Formula; Space group; System; Theory; Remark; Result
AlTaO4; Cmmm; -; DFT-r2SCAN; -; hole effective mass mh* harmonically averaged over directions 1.642 m0
AuCoInZr2; Cmmm; -; MACE-MPA-0 (machine-learned potential); without LO-TO splitting; highest phonon wavenumber at q = 0 (without LO–TO splitting) 224 cm^-1
S6SnZr2; -; nanosheet; DFT-PBE; -; me* 0.38 m0
Mo3NbW2; C2/m; -; DFT-PBEsol; -; volume 15.8 Å3/atom
HfO8Ti2W; Pm; uniaxial [100] strain of -4.5%; DFT-PBEsol; -; "electronic DOS in a window of about ±0.4 eV centered on the Fermi energy 0.483 states/eV per atom; strain energy 8.961 meV per atom; stress along the uniaxial loading direction (positive for tension) -5.355 GPa"
SnSi4Ge5; I-4; -; HSE06@PBE; -; calculated bandgap 1.06 eV
AlBN2; Amm2; -; HSE06@PBE; -; calculated bandgap 3.75 eV
LuTaO4; P-421m; -; DFT-r2SCAN; -; ΔE vs. Cmmm order -48.17 meV per atom
NbO6ScSr2; Amm2; biaxially strained by -1.5% in the (010) plane; WC; -; volume 13.0 Å3/atom
O4TiV; Cmmm; -; DFT (LDA); -; magnetic moment per atom 0.16 μB per atom
CGe2Pb3; Cm; -; DFT-PBEsol; doubtful: the result may have an error that comes from the set-up or the analysis; mean first-shell distance ⟨R⟩ for the Pb site 2.481 Å
O6Sr2TiZr; P4/mmm; pressure: 10 GPa; DFT-PBEsol; -; calculated bandgap 2.41 eV
Ga4As3Bi; Pmm2; -; GFN1-xTB (tight binding); without LO-TO splitting; highest phonon wavenumber at q = 0 (without LO–TO splitting) 202 cm^-1
vanadium(III) oxybromide; -; nanosheet, in the TiOBr lattice; DFT-HSE06; doubtful: this k-mesh is coarse for a metal; conduction band minimum below the vacuum level 4.64 eV
ISe; Aea2; -; r2SCAN+D3(BJ); -; volume 34.8 Å3/atom
AuCoFe2; P4/mmm; -; DFT-PBE; -; lowest optical phonon frequency at Γ (imaginary shown as negative) 120.1 cm^-1